Computed values

Calculations on Pb<sub>5</sub>SnS<sub>6</sub> (C2/m, No. 12) with WC yield an average volume per atom of 25.9 Å³/atom.

With PET-OMat-S (machine-learned potential), we obtain for Sc<sub>3</sub>Pt<sub>2</sub>Sn<sub>3</sub> (P-62m, No. 189) an average volume per atom of 20.8 Å³/atom.

With HISS, we obtain for PdCuAsSe (P4/nmm, No. 129) an average volume per atom of 22.0 Å³/atom.

Calculations on BaMg<sub>2</sub>SbBi (P3m1, No. 156) with PBEsol yield an average volume per atom of 32.5 Å³/atom.

With SevenNet-l3i5 (machine-learned potential), we obtain for Zr3ON (R-3) an average volume per atom of 14.3 Å³/atom.

With PBEsol, we obtain for Be2CuGaSe4 (I-42m) an average volume per atom of 19.1 Å³/atom.

Calculations on ordered Rb<sub>0.6</sub>Na<sub>0.2</sub>Li<sub>0.2</sub>I (Imm2, No. 44) with HISS yield an average volume per atom of 40.3 Å³/atom.

Calculations on Tl2Ga2S3Se (R3m) with rVV10 yield an average volume per atom of 26.5 Å³/atom.